| formula | symmetry | theory | computed band gap [eV] |
|---|---|---|---|
| Ni2CaSi2 | I4/mmm, No. 139 | r2SCAN | 0.00 |